| formula | space group | case | theory | remark | result |
|---|---|---|---|---|---|
| TaNb2C3 | Immm | - | GGA-PBE | - | heat of formation -0.63 eV/atom |
| strontium aluminum tantalate | C2/m, no. 12 | +1.5% strain applied along the [010] axis | HSEsol | - | calculated energy gap 5.03 eV |
| In5NAs4 | R3m, no. 160 | +2.25% shear, axes [0001] and [1-100] | PET-OMat-S (machine-learned potential) | - | strain energy Es 0.935 meV per atom; shear stress τ 0.493 GPa |
| Zr3HfO8 | Pmm2, no. 25 | -1.6% strain applied along the [010] axis | GGA-PBEsol | - | strain energy Es 2.260 meV per atom; applied uniaxial stress (σ > 0 for tension) -3.949 GPa |
| MoWSe4 | - | ultrathin sheet | HSE06@PBE | - | calculated direct band gap 2.022 eV |
| AlB7N8 | Cm, no. 8 | - | PBE+D3(BJ) | - | V/N 9.2 Å3/atom |
| GaInAs2 | P3m1, no. 156 | under biaxial strain of +1.6% in the (0001) plane | r²SCAN | - | unit-cell parameter a 4.217 Å; lattice parameter c 13.64 Å; ρ_calc 5.288 g cm⁻³; average distance from each atom to its closest neighbor 2.533 Å; shortest In nearest-neighbour distance 2.612 Å; longest In bond length in the first coordination shell 2.653 Å |
| CsCl-type CoHf | - | - | GGA-PBE | not the ground state; doubtful | magnetization M 0.36 μ_B/atom |
| MnCd2SeTe2 | Imm2, no. 44 | under biaxial strain of -3% in the (001) plane | GGA-PBEsol | - | V/N 30.2 Å3/atom |
| BiFeO3 | R3m | - | GGA-PBEsol | - | conduction-band effective mass 1.04 m_e |
| CsSbP2O8 | P-3 | +0.8% uniaxial strain along [0001] | HSE06@PBE | - | calculated energy gap 5.08 eV |
| AlIn3 | I4/mmm, no. 139 | - | revTPSS | - | average DOS within approximately ±0.2 eV of the Fermi level 0.408 states/eV per atom; mean carrier speed at the Fermi energy 12.25 10⁵ m/s |
| CdSrF4 | R-3m, no. 166 | - | GGA-PBEsol | - | Voigt–Reuss–Hill shear modulus 29.90 GPa; Hill Young's modulus EH 80.63 GPa; C11 122.4 GPa; C12 69.55 GPa; C13 71.16 GPa |
| SnSiO4 | C2 | - | GGA-PBE | - | heat of formation -2.04 eV/atom |
| KLiO8Br2 | R-3m | at 5 GPa | PBE+D3(BJ) | - | V/N 12.9 Å3/atom |
| AlGaSc3N5 | I4mm, no. 107 | - | r²SCAN | - | V/N 10.6 Å3/atom |